- H2 adsorbed on Si(111), with one CH3 on each top Si atom, coverage 0.87 per nm², intact: r2SCAN+rVV10 shortest nonbonded distance from adsorbate H to surface H 2.73 Å, largest change in H-H bond length on adsorption 0.001 Å